Calculated properties

crystal & case & functional & remark & net Rh growth per cycle (100 °C) [atoms/nm²] & net Rh growth per cycle (200 °C) [atoms/nm²] & net Rh growth per cycle (300 °C) [atoms/nm²] & net Rh growth per cycle (400 °C) [atoms/nm²] \\
\hline
thermal ALD of Rh on Rh(100) using Rh(C2H4)2(acac) and B2H6 & doses: 10 Pa for 2 s then 100 Pa for 10 s, with 5 s purges, acac: acetylacetonate & a mean-field microkinetic model on RPBE//rev-vdW-DF2 (worse than guessing on published processes) & this model missed its lab check; the model has no sink for the precursor's carbon, so any that stays limits growth; saturation is unsure, as dense layers rebuild the surface; no growth of Rh, with solid B favoured; that may be false, as this functional puts deposition too far uphill & 0.00 & 0.00 & 0.00 & 0.00 \\